Computed values

| Compound | Symmetry | Theory | Remark | ZrPdGe–HfPdGe mixing energy (Pnma endmembers as reference) [meV atom⁻¹] |
|---|---|---|---|---|
| Hf3ZrPd4Ge4 | Pm | HSE06 | doubtful: it includes the strain energy of another functional's geometry | -1.166 |